Computed values

| Compound | Space group | Functional | Volume [A^3/atom] |
|---|---|---|---|
| In4B2P3As3 | Cm | PET-MAD-S 1.6 (machine-learned potential) | 21.3 |